## platinum diffusion along the CSL heterointerface of Cu(111) and β-phase Si₃N₄(0001), commensurate 9:1 interface supercell, rotated 0°, Si₃N₄ strained -0.3%/-0.3%
r²SCAN results
remark: this method missed its lab check; an idealized interface
ΔE_sub of Pt relative to the most stable Pt state there: 0.00 eV
energy of the Pt_Cu–V_Cu pair relative to the most stable Pt state there: 0.70 eV
interstitial or interstitialcy Pt defect energy, with the most stable Pt state there as zero: 0.50 eV